Relaxed structures from a DFT study of interstitial Si near the interface of SiO2 on Si(001) (model 3)

They can include metastable forms and reference structures, such as a clean host or a free molecule. Learned potentials proposed many of the starting structures, and made any amorphous part.

A periodic cell (H12O138Si267, charge -2), relaxed in HSE06:
417
Lattice="10.8886 10.8886 0 -10.8886 10.8886 0 0.5359 0.1607 30.0152" pbc="T T T"
O -8.062 8.189 0.171
O 2.823 8.183 0.172
O -2.571 2.707 0.288
O -2.548 13.593 0.263
Si 1.664 7.1 0.627
Si -6.949 9.315 0.645
Si 4.415 15.017 0.647
Si 1.679 17.985 0.63
Si 1.274 1.279 0.727
Si -1.727 9.101 0.747
Si 3.936 9.305 0.656
Si 1.303 12.151 0.733
Si -6.495 14.989 0.674
Si -3.421 7.376 0.786
Si -3.624 12.455 0.783
Si 7.248 12.457 0.812
Si -3.427 18.252 0.802
Si -1.747 19.982 0.768
Si -1.465 3.777 0.878
Si -1.426 14.648 0.856
Si 2.823 5.413 1.875
Si -5.299 8.208 1.948
Si 2.841 16.307 1.87
Si -2.571 5.519 2
Si 0.099 8.207 1.981
Si 5.585 8.199 1.964
Si -8.066 10.914 1.978
Si 2.834 10.903 1.999
Si -2.548 16.391 1.986
Si 0.096 19.089 1.978
Si -2.571 10.842 2.094
Si 8.305 10.838 2.114
Si -5.206 13.643 2.07
Si 5.67 13.659 2.071
Si 0.058 2.622 2.192
Si 0.07 13.489 2.192
Si 1.498 4.086 3.335
Si -6.651 6.764 3.267
Si 4.229 6.756 3.278
Si -6.657 12.261 3.328
Si 4.234 12.265 3.337
Si 1.509 14.968 3.325
Si -3.91 4.158 3.409
Si -1.158 6.785 3.377
Si -9.43 9.558 3.351
Si -4.032 9.566 3.399
Si 1.461 9.554 3.363
Si 6.848 9.559 3.421
Si -3.898 15.04 3.405
Si -1.16 17.667 3.384
Si -1.243 12.143 3.523
Si 9.643 12.15 3.522
Si -8.026 8.146 4.633
Si 2.859 8.143 4.649
Si 0.171 5.431 4.74
Si -5.327 5.464 4.72
Si -2.592 8.164 4.67
Si -8.021 13.619 4.691
Si 2.868 13.618 4.696
Si -5.32 16.348 4.727
Si 0.18 16.31 4.736
Si -2.598 19.046 4.692
Si -2.592 2.731 4.754
Si 0.151 10.833 4.822
Si -5.345 10.92 4.755
Si 5.54 10.926 4.771
Si -2.585 13.613 4.757
Si 0.151 21.727 4.816
Si -3.937 6.813 6.042
Si -6.697 9.505 6.043
Si -1.202 4.069 6.082
Si 1.527 6.803 6.069
Si -1.253 9.479 6.1
Si 4.183 9.511 6.06
Si -9.375 12.256 6.077
Si -3.964 12.266 6.1
Si 1.514 12.252 6.079
Si 6.926 12.276 6.107
Si -1.192 14.949 6.087
Si -6.669 14.97 6.071
Si 4.221 14.977 6.068
Si -3.947 17.701 6.077
Si 1.538 17.691 6.057
Si -1.247 20.375 6.106
Si 0.144 2.71 7.439
Si -2.587 5.438 7.398
Si 2.869 5.443 7.44
Si 0.13 8.132 7.429
Si -5.298 8.164 7.388
Si 5.568 8.177 7.426
Si -8.037 10.87 7.411
Si -2.595 10.878 7.437
Si 2.845 10.877 7.431
Si 8.297 10.892 7.442
Si -5.316 13.619 7.442
Si 0.155 13.588 7.449
Si 5.575 13.637 7.446
Si -2.575 16.315 7.412
Si 2.88 16.335 7.437
Si 0.148 19.021 7.421
Si 1.504 4.066 8.783
Si -1.229 6.766 8.77
Si 4.227 6.807 8.801
Si -3.97 9.514 8.773
Si 1.47 9.517 8.777
Si 6.921 9.541 8.788
Si -6.683 12.236 8.755
Si -1.222 12.226 8.798
Si 9.668 12.247 8.804
Si 4.208 12.259 8.759
Si -3.931 14.965 8.784
Si 1.522 14.954 8.78
Si 6.96 14.988 8.788
Si -1.203 17.657 8.767
Si 4.27 17.696 8.773
Si 1.496 20.402 8.769
Si 0.119 5.403 10.126
Si -2.597 8.134 10.103
Si 2.831 8.172 10.138
Si -5.345 10.878 10.108
Si 5.553 10.931 10.122
Si -8.024 13.585 10.128
Si -2.584 13.591 10.149
Si -5.281 16.327 10.139
Si 0.161 16.297 10.122
Si -2.584 19.027 10.082
Si 2.905 19.063 10.104
Si 0.149 21.76 10.136
Si 0.136 10.867 10.165
Si 2.884 13.607 10.151
Si 8.302 13.627 10.159
Si 5.616 16.339 10.161
Si 1.595 17.64 11.411
Si -1.23 20.371 11.429
Si -1.199 4.062 11.539
Si -3.919 6.811 11.53
Si 1.474 6.759 11.462
Si -1.259 9.478 11.47
Si -6.702 9.573 11.513
Si 4.18 9.583 11.461
Si -9.36 12.219 11.499
Si -4.004 12.223 11.457
Si 1.527 12.238 11.498
Si 6.895 12.291 11.494
Si -6.648 14.941 11.463
Si -1.201 14.953 11.49
Si 4.266 14.962 11.513
Si -3.91 17.686 11.482
Si 5.569 8.217 12.724
Si 8.244 10.85 12.718
Si 0.207 18.98 12.671
Si 2.871 5.411 12.788
Si 0.08 8.084 12.815
Si -5.308 8.222 12.818
Si -2.671 10.827 12.774
Si 0.183 13.602 12.834
Si -2.544 16.316 12.85
Si 0.168 2.655 12.857
Si -2.555 5.439 12.903
Si 2.861 10.91 12.916
Si -5.329 13.577 12.854
Si 2.934 16.33 12.862
Si -8.056 10.893 12.956
Si 5.574 13.641 12.96
Si 4.216 6.866 14.037
Si -1.294 12.203 14.019
Si 1.439 9.443 14.114
Si 6.905 9.535 14.108
Si 9.638 12.1 14.065
Si -1.091 17.696 14.088
Si 1.378 20.329 14.141
Si 1.574 4.027 14.182
Si -3.97 14.971 14.162
Si 1.578 14.955 14.209
Si 4.282 17.77 14.2
Si -1.221 6.786 14.313
Si -4.008 9.55 14.251
Si -6.68 12.291 14.336
Si 6.991 15.013 14.312
Si 4.217 12.265 14.36
Si -2.565 19.007 15.271
Si 5.703 5.676 15.356
Si 2.836 8.132 15.441
Si -0.016 10.771 15.354
Si -2.523 13.604 15.428
Si 0.225 5.357 15.545
Si 10.701 10.551 15.521
Si 8.392 13.493 15.466
Si 0.22 16.336 15.53
Si 2.809 19.068 15.507
Si -5.104 5.725 15.623
Si -2.64 8.198 15.625
Si 5.63 10.855 15.609
Si 3.059 2.965 15.742
Si -5.286 10.956 15.694
Si 3.043 13.835 15.73
O 1.001 11.82 16.085
O -9.969 11.588 16.203
Si -3.284 17.183 16.439
Si -0.782 3.6 16.707
Si -0.857 14.639 16.699
Si 4.266 4.659 16.792
Si 1.804 6.544 16.827
Si 4.077 9.549 16.791
Si 4.251 15.469 16.843
Si -6.865 9.636 16.863
Si -1.512 9.791 16.87
Si 7.291 11.993 16.898
Si -3.581 12.155 16.922
Si 1.822 17.435 16.893
Si 9.072 9.413 17.079
Si 0.784 1.933 17.219
O 2.306 2.508 17.166
Si -3.977 7.108 17.235
Si 0.753 12.979 17.198
O 2.292 13.526 17.208
O 3.036 5.608 17.365
H 3.123 10.51 17.417
O -2.531 10.973 17.408
O 3.057 16.464 17.357
O 8.336 10.873 17.461
H -7.77 10.552 17.609
H -1.226 4.017 18.051
O 1.056 7.21 18.118
O -5.749 15.039 18.069
H -1.324 15.001 18.05
O -0.652 19.785 18.147
Si 7.369 7.855 18.158
O -0.916 9.002 18.183
O 6.773 12.904 18.154
O -3.969 13.101 18.208
O 5.022 14.89 18.159
O 1.205 17.971 18.297
Si -5.498 8.536 18.366
O 0.271 12.203 18.544
O 0.317 1.329 18.641
Si 5.295 8.677 18.565
O -1.329 6.441 18.926
Si -0.273 7.685 18.886
Si 6.309 14.257 18.888
Si -4.496 14.478 18.912
O -3.355 4.446 18.98
Si -0.121 18.532 19.026
Si -2.901 6.013 19.119
O -4.876 9.819 19.217
O -3.337 15.577 19.187
O -1.138 17.284 19.244
O 5.475 10.127 19.356
O -6.087 7.534 19.543
O 4.487 7.698 19.622
Si -2.751 17.09 19.571
Si 0.028 12.17 20.128
Si 0.002 1.332 20.206
O 0.167 8.148 20.375
O 5.834 13.87 20.376
O -5.101 14.074 20.35
O -1.552 12.108 20.532
O 9.297 12.134 20.544
O 0.319 19.135 20.474
O -3.147 6.367 20.707
Si -5.223 10.429 20.679
O 0.69 10.797 20.709
O -6.208 11.704 20.68
O 0.673 13.518 20.71
O 0.599 2.704 20.783
Si 5.513 10.474 20.917
O -10.198 10.9 20.86
O -7.668 13.837 21.038
O 3.256 13.966 21.01
Si -6.292 7.706 21.142
Si 4.558 7.697 21.229
O 4.523 11.702 21.224
Si -6.184 13.244 21.188
O -2.786 17.12 21.218
Si 0.045 9.444 21.33
O -3.844 10.917 21.344
O 7.006 10.917 21.33
Si 4.675 13.3 21.335
O 1.572 15.909 21.45
Si 0.056 20.408 21.42
O 1.626 5.006 21.495
O -5.96 9.249 21.522
O 3.081 18.18 21.507
Si 1.779 3.38 21.633
O -1.535 9.716 21.589
O 9.342 9.741 21.59
Si -2.287 11.146 21.612
Si 8.556 11.156 21.61
Si 1.776 14.291 21.58
O 3.061 7.326 21.71
O 5.014 9.17 21.75
O 5.584 6.611 21.837
O -5.312 6.763 22.015
Si -3.815 6.181 22.169
Si 2.336 17.017 22.341
Si 2.34 6.097 22.444
Si -3.877 16.974 22.377
O -3.843 4.631 22.66
O 0.766 9.145 22.737
O -5.685 13.348 22.732
O 5.156 13.634 22.839
O -3.982 15.422 22.832
O 0.705 20.134 22.874
O 1.548 2.853 23.139
O -2.139 11.803 23.076
O 8.688 11.821 23.077
O 1.555 13.75 23.085
O 3.473 16.194 23.15
O 3.491 5.258 23.212
O -3.059 7.016 23.341
O 1.352 17.659 23.439
O 1.312 6.697 23.534
Si 6.236 14.511 23.642
Si -4.758 14.285 23.666
O -3.453 17.863 23.671
H 2.029 14.162 23.811
H 1.972 3.286 23.883
Si 0.687 8.12 23.974
Si 0.573 18.963 23.97
O -0.963 18.555 24.162
O -0.832 7.865 24.401
Si -2.792 12.044 24.52
Si 8.057 12.121 24.516
O -3.737 13.347 24.488
O 7.2 13.496 24.45
Si 3.903 5.062 24.744
Si -2.263 7.242 24.728
O 5.407 15.407 24.71
Si 3.934 16.061 24.676
O -5.674 15.032 24.773
Si -2.355 18.128 24.816
O -3.664 10.736 24.948
O 7.15 10.845 24.985
O 1.467 8.745 25.225
O 2.8 15.092 25.33
O 2.65 4.247 25.375
O 4.139 6.502 25.418
O 3.983 17.509 25.368
O 1.17 19.459 25.377
O -2.102 5.817 25.502
O -1.565 12.324 25.537
O 9.292 12.355 25.534
O -2.153 16.741 25.637
O -2.984 8.303 25.726
H -8.189 10.557 25.744
O 8.052 8.455 25.786
O -5.481 8.845 25.785
O 5.499 8.793 25.778
Si -4.015 9.527 25.966
Si 6.908 9.585 25.984
H 2.948 10.642 25.983
O 0.773 13.58 26.148
O 0.727 2.672 26.24
Si 2.044 20.323 26.425
Si 4.597 7.633 26.477
Si -6.403 7.69 26.466
Si 2.217 9.463 26.457
Si -0.71 13.115 26.645
Si 2.046 14.459 26.609
Si -0.78 2.24 26.68
Si 1.999 3.559 26.676
O -1.568 3.623 27.015
Si -1.924 5.208 26.991
O -1.497 14.49 27.017
O -7.708 8.443 27.059
O 3.279 8.371 27.061
Si -1.903 16.062 27.075
O -7.766 13.512 27.353
O 3.113 13.512 27.359
O 5.289 15.044 27.439
O -3.963 10.183 27.453
O 6.92 10.21 27.48
O -5.595 15.048 27.481
O -5.569 6.841 27.578
O 5.447 6.835 27.614
O 1.132 9.94 27.564
O 1.621 15.672 27.574
O 1.069 20.911 27.574
O 1.611 4.755 27.672
O -0.715 6.029 27.72
O -3.316 5.426 27.776
O -5.521 12.34 27.777
O 5.359 12.347 27.784
O -0.706 16.902 27.793
O -0.494 12.058 27.862
O 10.267 12.075 27.908
O -3.269 16.194 27.918
Si -6.325 13.712 28.05
Si 4.559 13.723 28.04
Si 6 16.352 28.105
Si -4.85 16.321 28.172
Si -4.736 11.123 28.517
Si 6.135 11.137 28.54
Si 0.555 5.533 28.603
Si 0.165 10.75 28.575
Si 10.974 10.783 28.601
Si 0.606 16.393 28.597
O -0.944 9.729 29.182
O 9.899 9.725 29.203
O 1.367 6.729 29.32
O -5.785 10.195 29.328
O 5.085 10.202 29.34
O 1.421 17.583 29.315
H -3.163 7.28 29.371
H -3.178 18.179 29.385
O -3.67 11.822 29.497
O 7.193 11.832 29.528
O -6.499 14.006 29.633
O 4.393 14.034 29.618
H 2.354 2.349 29.733
O -0.014 4.473 29.661
O 0.081 15.304 29.656
O 5.791 16.24 29.714
H 2.388 13.24 29.762
O -5.119 16.233 29.77
O 0.971 11.217 29.89
O -9.997 11.252 29.915
